First-principles data

Q: What does DFT-r2SCAN give for Ti4Nb3Bi (space group P4/mmm)?
A: The plasma frequency is 2.56 eV, the Fermi-surface rms average of v_F is 2.45 ×10⁵ m/s, the product of resistivity and mean free path is 20.7 ×10⁻¹⁶ Ω m², the lowest plasma frequency ω_p is 2.44 eV, the plasma frequency along the direction where it is highest is 2.62 eV and the ρλ along the most favorable axis is 19.8 ×10⁻¹⁶ Ω m².

Task: estimate the DFT-r2SCAN result for Nb4VMo (space group P-3m1).
Answer: plasma frequency 6.30 eV, Fermi-surface rms average of v_F 5.00 ×10⁵ m/s, product of resistivity and mean free path 6.77 ×10⁻¹⁶ Ω m², lowest plasma frequency ω_p 6.20 eV, plasma frequency along the direction where it is highest 6.50 eV and ρλ along the most favorable axis 6.47 ×10⁻¹⁶ Ω m²

Q: What does r2SCAN+U give for BiWO2 (space group R-3m)?
A: The plasma frequency is 5.77 eV, the Fermi-surface rms average of v_F is 12.8 ×10⁵ m/s, the product of resistivity and mean free path is 19.7 ×10⁻¹⁶ Ω m², the lowest plasma frequency ω_p is 1.08 eV, the plasma frequency along the direction where it is highest is 7.02 eV and the ρλ along the most favorable axis is 13.5 ×10⁻¹⁶ Ω m².

Task: estimate the DFT-r2SCAN result for ZrBi (space group Cmcm).
Answer: plasma frequency 2.13 eV, Fermi-surface rms average of v_F 2.66 ×10⁵ m/s, product of resistivity and mean free path 31.1 ×10⁻¹⁶ Ω m², lowest plasma frequency ω_p 1.88 eV, plasma frequency along the direction where it is highest 2.40 eV and ρλ along the most favorable axis 25.7 ×10⁻¹⁶ Ω m²

Task: estimate the DFT-r2SCAN result for Mg2PdAu6 (space group C2/m).
Answer: plasma frequency 6.18 eV, Fermi-surface rms average of v_F 9.24 ×10⁵ m/s, product of resistivity and mean free path 13.0 ×10⁻¹⁶ Ω m², lowest plasma frequency ω_p 5.87 eV, plasma frequency along the direction where it is highest 6.67 eV and ρλ along the most favorable axis 11.8 ×10⁻¹⁶ Ω m²

Q: What does DFT-r2SCAN give for Nb2AuGa (space group P4/mmm)?
A: The plasma frequency is 5.21 eV, the Fermi-surface rms average of v_F is 5.34 ×10⁵ m/s, the product of resistivity and mean free path is 10.3 ×10⁻¹⁶ Ω m², the lowest plasma frequency ω_p is 4.32 eV, the plasma frequency along the direction where it is highest is 5.60 eV and the ρλ along the most favorable axis is 8.80 ×10⁻¹⁶ Ω m².

Task: estimate the DFT-r2SCAN result for BaZn2InSn (space group P4/nmm).
Answer: plasma frequency 4.45 eV, Fermi-surface rms average of v_F 7.51 ×10⁵ m/s, product of resistivity and mean free path 20.4 ×10⁻¹⁶ Ω m², lowest plasma frequency ω_p 2.71 eV, plasma frequency along the direction where it is highest 5.11 eV and ρλ along the most favorable axis 16.2 ×10⁻¹⁶ Ω m²

Task: estimate the DFT-r2SCAN result for CaGa4Al (space group P6/mmm).
Answer: plasma frequency 7.57 eV, Fermi-surface rms average of v_F 11.2 ×10⁵ m/s, product of resistivity and mean free path 10.2 ×10⁻¹⁶ Ω m², lowest plasma frequency ω_p 5.12 eV, plasma frequency along the direction where it is highest 8.54 eV and ρλ along the most favorable axis 8.43 ×10⁻¹⁶ Ω m²